NaNiNpS3 [#63] was studied in HSE06, where its calculated least direct gap equals 1.48 eV.